r2SCAN+U gives Y2MnCrO6 (space group P2_1/c, No. 14) a number of electrons in occupied 2p states per O atom of 5.0 and an O 2p-band center vs. VBM (occupied states) of -3.62 eV. r2SCAN+rVV10 predicts that Rb3PaU3S8 (space group R-3m, No. 166) has a shortest Pa–S distance of 2.76 angstrom, a shortest U–S distance of 2.82 angstrom and a shortest Rb–S distance of 3.32 angstrom. r2SCAN+rVV10 gives K2TlCeS4 (space group P2/m, No. 10) a plasma frequency of 1.39 eV, an rms electron group velocity at EF of 1.41 ×10⁵ m/s, a product of electrical resistivity ρ and carrier mean free path λ of 71.0 ×10⁻¹⁶ Ω m², a min. plasma freq. of 0.59 eV, a maximum plasma energy ħω_p of 1.79 eV and a ρλ along the most favorable axis of 48.6 ×10⁻¹⁶ Ω m². r2SCAN predicts that HfZr2Ni4Bi2Sb2 (space group I-42m, No. 121) has a ⟨q_Bader⟩(Hf) of 1.59 e, a ⟨q_Bader⟩(Zr) of 1.55 e, a ⟨q_Bader⟩(Ni) of -0.74 e, a ⟨q_Bader⟩(Bi) of -0.44 e and a ⟨q_Bader⟩(Sb) of -0.42 e. r2SCAN gives HfTi5Ru6 (space group Immm, No. 71) a number of electrons in occupied 5d states per Hf atom of 3.0, a centre of gravity of the occupied Hf 5d states with respect to the Fermi energy of -3.24 eV, a number of electrons in occupied 3d states per Ti atom of 2.7, a centre of gravity of the occupied Ti 3d states with respect to the Fermi energy of -2.75 eV, a number of electrons in occupied 4d states per Ru atom of 7.4 and a centre of gravity of the occupied Ru 4d states with respect to the Fermi energy of -3.04 eV. r2SCAN gives Nd2Ni2Al (space group Immm, No. 71) a plasma frequency of 3.69 eV, an rms electron group velocity at EF of 3.90 ×10⁵ m/s, a product of electrical resistivity ρ and carrier mean free path λ of 14.9 ×10⁻¹⁶ Ω m², a min. plasma freq. of 3.26 eV, a maximum plasma energy ħω_p of 4.00 eV and a ρλ along the most favorable axis of 14.0 ×10⁻¹⁶ Ω m². r2SCAN gives YNiIn5 (space group P4/mmm, No. 123) a plasma frequency of 5.19 eV, an rms electron group velocity at EF of 7.45 ×10⁵ m/s, a product of electrical resistivity ρ and carrier mean free path λ of 14.6 ×10⁻¹⁶ Ω m², a min. plasma freq. of 4.05 eV, a maximum plasma energy ħω_p of 5.67 eV and a ρλ along the most favorable axis of 12.5 ×10⁻¹⁶ Ω m². HSE06 predicts that BaYCuTe3 (space group P2_1/m, No. 11) has a calculated minimum direct band gap of 1.02 eV, a calculated energy gap including spin-orbit interaction of 0.86 eV and a calculated smallest same-k valence-to-conduction gap with SOC of 0.86 eV.